DFT results

crystal  space group  system  method  thermopower at 600 K for electron doping of 10²¹ cm⁻³ within the constant scattering time approximation [μV K⁻¹]  m*<sub>cond</sub> (n-type, n = 10²¹ cm⁻³, T = 600 K) [mₑ]  N<sub>v</sub>*K* (n-type, n = 10²¹ cm⁻³, T = 600 K)  peak thermoelectric power factor (PF) for electrons at 600 K with a constant relaxation time of 10 fs [μW/(cm K²)]  best-axis power factor S²σ at optimal electron doping at 600 K for a relaxation time of 10 fs [μW/(cm K²)]  ratio of the maximum n-type power factor along the best axis to the worst-axis power factor at the same carrier concentration and 600 K
rhombohedral tetraarsenic trisulfide  R3m  temperature: 600, bands: hse06, doping: 21  Boltzmann transport at a constant relaxation time (r2SCAN's bands fitted to HSE06's, with spin-orbit coupling)  -80  1.48  0.9  15.1  23.8  3.2